r²SCAN+rVV10 predicts that the reaction O-SiH(NMe2)2* + H → O-Si(NMe2)2* + H2 (hydrogen abstraction by a radical; following O-H* + SiH(NMe2)3 → O-SiH(NMe2)2* + HNMe2; the grafted Si is bonded to one O of the surface) on α-cristobalite SiO2(101) with 4.9 single silanols per nm² (1.63 nm² cell) (remark: not checked against measurements) has an adsorption energy before reaction (negative if bound) of -0.05 eV, a reaction energy (from the separated reactants to the separated products) of -0.55 eV, a reaction energy (from the separated reactants to the adsorbed products, before desorption) of -0.59 eV and a desorption energy of the gaseous product of 0.04 eV.